DFT results

At the r²SCAN level, CaCu₂Zn₃ in P6/mmm, #191 shows a spectral width of the hyperbolic regime of 0.00 eV and an absorptive part ε2 of the interband dielectric function averaged from 800 to 2500 nm of 35.

At the r²SCAN level, Dy₅S₇ in C2/m, #12 shows a spectral width of the hyperbolic regime of 0.61 eV and an absorptive part ε2 of the interband dielectric function averaged from 800 to 2500 nm of 3.3.

At the r²SCAN level, V₆MoIr in Amm2, #38 shows a spectral width of the hyperbolic regime of 0.00 eV and an absorptive part ε2 of the interband dielectric function averaged from 800 to 2500 nm of 57.

According to r²SCAN, Ca₂RhPtZn in Imm2, #44 has a spectral width of the hyperbolic regime of 0.00 eV and an absorptive part ε2 of the interband dielectric function averaged from 800 to 2500 nm of 22.

At the r²SCAN level, BaMg6Zn6 in Immm shows a spectral width of the hyperbolic regime of 0.00 eV and an absorptive part ε2 of the interband dielectric function averaged from 800 to 2500 nm of 70.

At the r²SCAN level, BaIrIn₆ in P4/mmm, #123 shows a spectral width of the hyperbolic regime of 0.00 eV and an absorptive part ε2 of the interband dielectric function averaged from 800 to 2500 nm of 34.

At the r²SCAN level, BaMgCu in I4/mmm, #139 shows a spectral width of the hyperbolic regime of 0.00 eV and an absorptive part ε2 of the interband dielectric function averaged from 800 to 2500 nm of 31.

At the r²SCAN level, Sc₄AuAlC₂ in P-6m2, #187 shows a spectral width of the hyperbolic regime of 0.00 eV and an absorptive part ε2 of the interband dielectric function averaged from 800 to 2500 nm of 23.

According to r²SCAN, Ba₂Zn₃In₄Ge in P-4m2, #115 has a spectral width of the hyperbolic regime of 0.00 eV and an absorptive part ε2 of the interband dielectric function averaged from 800 to 2500 nm of 37.

At the r²SCAN level, Ca₄RhPd in C2/c, #15 shows a spectral width of the hyperbolic regime of 0.00 eV and an absorptive part ε2 of the interband dielectric function averaged from 800 to 2500 nm of 32.

According to r²SCAN, Nb₃W₂B₆ in Cmmm, #65 has a spectral width of the hyperbolic regime of 0.00 eV and an absorptive part ε2 of the interband dielectric function averaged from 800 to 2500 nm of 53.

At the r²SCAN level, Sr₂Au₃Sn₄Ge in P-4m2, #115 shows a spectral width of the hyperbolic regime of 0.00 eV and an absorptive part ε2 of the interband dielectric function averaged from 800 to 2500 nm of 41.

At the r²SCAN level, Pd₃InSn₂ in Cmcm, #63 shows a spectral width of the hyperbolic regime of 0.17 eV and an absorptive part ε2 of the interband dielectric function averaged from 800 to 2500 nm of 29.

At the r²SCAN level, ZrGa₂Al in P4/mmm, #123 shows a spectral width of the hyperbolic regime of 0.00 eV and an absorptive part ε2 of the interband dielectric function averaged from 800 to 2500 nm of 28.

According to r²SCAN, LaNi₂Si in R-3m, #166 has a spectral width of the hyperbolic regime of 0.00 eV and an absorptive part ε2 of the interband dielectric function averaged from 800 to 2500 nm of 26.

According to r²SCAN, La₂RhAl in Amm2, #38 has a spectral width of the hyperbolic regime of 0.00 eV and an absorptive part ε2 of the interband dielectric function averaged from 800 to 2500 nm of 51.

At the r²SCAN level, Sr₃RhTi₂O₉ in P-3m1, #164 shows a spectral width of the hyperbolic regime of 0.39 eV and an absorptive part ε2 of the interband dielectric function averaged from 800 to 2500 nm of 0.16.

According to r²SCAN, CaAu₃Sb₂ in Immm, #71 has a spectral width of the hyperbolic regime of 0.00 eV and an absorptive part ε2 of the interband dielectric function averaged from 800 to 2500 nm of 36.

At the r²SCAN level, FeAgAl₂ in P4/mmm, #123 shows a spectral width of the hyperbolic regime of 0.00 eV and an absorptive part ε2 of the interband dielectric function averaged from 800 to 2500 nm of 18.

According to r²SCAN, CaLa₂GaO in P4/mmm, #123 has a spectral width of the hyperbolic regime of 0.00 eV and an absorptive part ε2 of the interband dielectric function averaged from 800 to 2500 nm of 26.

At the r²SCAN level, SrAuGa₂Sn in Imm2, #44 shows a spectral width of the hyperbolic regime of 0.00 eV and an absorptive part ε2 of the interband dielectric function averaged from 800 to 2500 nm of 37.

According to r²SCAN, Ca₅Al₄ in C2/m, #12 has a spectral width of the hyperbolic regime of 0.00 eV and an absorptive part ε2 of the interband dielectric function averaged from 800 to 2500 nm of 30.

According to r²SCAN, La₃ScMg₄ in P4/mmm, #123 has a spectral width of the hyperbolic regime of 0.00 eV and an absorptive part ε2 of the interband dielectric function averaged from 800 to 2500 nm of 39.

At the r²SCAN level, ordered In₀.₅Ga₀.₅ in Pmmn, #59 shows a spectral width of the hyperbolic regime of 0.00 eV and an absorptive part ε2 of the interband dielectric function averaged from 800 to 2500 nm of 63.